DFT results

At the r2SCAN meta-GGA level, Cs₂Hg₃SiTe₆ (C2/c) shows a bulk modulus of 19 GPa.